Simulation summary

Compound  Space group  Theory  Remark  Result
film of magnesium chloride (0001) on indium monoselenide (0001) [P-6m2]  -  r2SCAN+rVV10  -  work per unit area to separate the interface into two free surfaces 0.178 J/m²; smallest cross-interface atomic separation 3.59 Å; interfacial dipole energy -0.0561 eV
Pt$_3$In$_2$  P6$_3$/mmc, #194  DFT (r2SCAN)  -  volume 18.9 Å³/atom
lead chlorofluoride (001)/tin selenide (010) [Cmcm]  -  r2SCAN+rVV10 with HSE06 band edges  -  valence band step from the substrate to the film -3.75 eV; conduction band step from the substrate to the film 0.0453 eV
film of NbBO$_4$ (100) on aluminum niobate (001)  -  r2SCAN+rVV10  -  work per unit area to separate the interface into two free surfaces 1.14 J/m²; smallest cross-interface atomic separation 1.85 Å; interfacial dipole energy 0.867 eV
cadmium telluride (110)/Li$_2$AgSb (110)  -  r2SCAN+rVV10 with HSE06 band edges  -  valence band step from the substrate to the film -1.74 eV; conduction band step from the substrate to the film -1.12 eV
film of lithium antimonide (110) on sodium iodide (110), coincidence cell 3  -  r2SCAN+rVV10  -  work per unit area to separate the interface into two free surfaces 0.711 J/m²; smallest cross-interface atomic separation 2.94 Å; interfacial dipole energy 1.37 eV
W(110) on TiO2-ended SrTiO3(001) (cubic perovskite structure)  -  r2SCAN+rVV10 with HSE06 band edges  -  barrier height Φ$_{Bn}$ 0.149 eV
amorphous hafnium silicate–BaHf interface  -  r2SCAN with HSE06 band edges  a learned potential made the glass; doubtful  barrier height Φ$_{Bp}$ 5.19 eV
ZnCdTe (Zn content 6.25%)/CdMgTe (Cd content 81.25%) heterojunction on a (001) CdTe substrate  -  HSE06 + SOC  -  conduction band step from the first layer to the second layer 0.152 eV; valence band step from the second layer to the first layer 0.135 eV; computed band gap of the first layer 1.27 eV; computed band gap of the second layer 1.55 eV
film of hafnium monosilicide (001) on silica (110) [I-42d]  -  r2SCAN+rVV10  -  smallest cross-interface atomic separation 2.01 Å
LiTa$_6$C$_6$F$_2$  P-4m2, #115  DFT (r2SCAN)  -  enthalpy of formation -1.20 eV per atom
film of lithium fluoride (100) on bismuth oxychloride (001)  -  r2SCAN+rVV10  -  work per unit area to separate the interface into two free surfaces 0.242 J/m²; smallest cross-interface atomic separation 2.88 Å; interfacial dipole energy 0.0426 eV